First-principles data

ωB97X-D3(BJ) predicts that the transition state for conversion of Pt(NH$_{2}$)$_{3}$F$_{3}$ and NH$_{3}$ into Pt(NH$_{2}$)$_{4}$F$_{2}$ and HF by homogeneous vapor-phase protonolysis (on the singlet surface) has a r_Pt–F (breaking bond) of 2.39 angstrom, a breaking-bond Pt-F MBO of 0.32, a r_H–N (breaking bond) of 1.06 angstrom, a breaking-bond H-N MBO of 0.83, an incipient Pt–N bond distance of 2.04 angstrom and a Mayer bond order of the forming Pt-N bond of 0.73.
ωB97X-D3(BJ) gives a reaction intermediate for the protolytic cleavage Pt(OH)F$_{5}$ + H$_{2}$O → Pt(OH)$_{2}$F$_{4}$ + HF (gas phase) (triplet, whose only reacting bonds are the old Pt-F and the new H-F) a r_Pt–F (bond cleaved in the reaction) of 2.14 angstrom, a Mayer bond order (MBO) of the Pt–F bond cleaved during the reaction of 0.32, a r_H–O (bond cleaved in the reaction) of 3.98 angstrom, a Mayer bond order (MBO) of the H–O bond cleaved during the reaction of 0.00, a Pt–O distance (bond formed in the reaction) of 3.62 angstrom and a Pt–O Mayer BO (bond made in the reaction) of 0.06.